First-principles data

We ran HSE03 on an isolated sheet of MoTlOCl₄ and found that its conduction band minimum below the vacuum level is 5.1 eV.
We ran r2SCAN meta-GGA on a neutral Fe-site vacancy (site 1 of 3) in tetragonal Fe₃Co (P4/nmm, No. 129) (periodic cell with 32 atoms) and found that its density of electronic states g(E) within roughly 0.4 eV on either side of the Fermi level is 0.427 states/eV per atom, its spin polarization near the Fermi level is -39.98 %, its M_tot per cell is 77.4 μB and its maximum spin magnetic moment on a single atom is 3.004 μB.
When a trigonal Cs₂CaCdI₆(101̄0) slab (P3̄m1, No. 164) (thickness t = 14.3 Å) is calculated with PBEsol+D3(BJ), the IP is 5.5 eV.
When the (110) surface of Ga2V2O7 (C2/m) (14.6 Å film) is calculated with HISS, the theoretical bandgap energy is 1.3 eV.